Within PBEsol, a (110)-oriented surface of CsCl-type RbI (9.2 Å thick layer) is found to have an E_surf of 0.14 J/m².

Within EAM (force field), a (110)-oriented surface of cubic MgAg2Al in Fm-3m, #225 (4.6 Å thick layer) is found to have an E_surf of 0.74 J/m².

A (11-20)-oriented surface of rhombohedral ordered Cd0.2Zn0.8S in R3m, #160 (7.7 Å thick layer) was studied in LDA (remark: doubtful: it includes the strain energy of another functional's geometry), where its E_surf equals 0.63 J/m².

Within WC, a (11-20)-oriented surface of trigonal CdGeN2 in P3m1, #156 (6.6 Å thick layer) (remark: doubtful: it includes the strain energy of another functional's geometry) is found to have an E_surf of 0.79 J/m².

A (110)-oriented surface of orthorhombic TiSiGe in F222, #22 (4.2 Å thick layer) was studied in PBE (remark: doubtful: it includes the strain energy of another functional's geometry), where its E_surf equals 1.74 J/m².

A (001)-oriented surface of tetragonal ordered Mg0.5Zn0.5O in I41/amd, #141 (8.6 Å thick layer) was studied in LDA (remark: doubtful: it includes the strain energy of another functional's geometry), where its E_surf equals 1.10 J/m².

Within PBE, the (001) surface of GeSiO4 in P21 (7.0 Å film) (remark: doubtful: it includes the strain energy of another functional's geometry) is found to have an E_surf of 1.49 J/m².

A (010)-oriented surface of orthorhombic TaNb2C3 in Immm, #71 (8.9 Å thick layer) was studied in PBEsol, where its E_surf equals 1.76 J/m².

Within PET-MAD-S 1.6 (machine-learned potential), a (10-10)-oriented surface of trigonal Sc2GaN3 in P-3m1, #164 (8.1 Å thick layer) is found to have an E_surf of 3.06 J/m².

Within BLYP, a (010)-oriented surface of orthorhombic HfSiO4 in Cmmm, #65 (6.5 Å thick layer) (remark: doubtful: it includes the strain energy of another functional's geometry) is found to have an E_surf of 0.73 J/m².

A (010)-oriented surface of brookite TiO2 (9.2 Å thick layer) was studied in LDA (remark: doubtful: it includes the strain energy of another functional's geometry), where its E_surf equals 1.25 J/m². In the lab, TiO2 (brookite, Pbca) shows a mean surface energy of 1 J/m² (calorimetry).

Within PBE, the (110) surface of InAlN2 in I-42d (10.1 Å film) is found to have an E_surf of 1.71 J/m².